We ran r2SCAN on the point defect O_i in cobalt monoaluminide (CoAl) (Pm-3m, no. 221) (ground-state configuration, O adjacent to 2 Co and 4 Al) (remark: run without spin, though r2SCAN would give the crystal moments) and found that its shortest O-Co distance is 1.81 Å, its shortest O-Al distance is 1.99 Å and its distance of O from the nearest ideal Co site is 1.41 Å.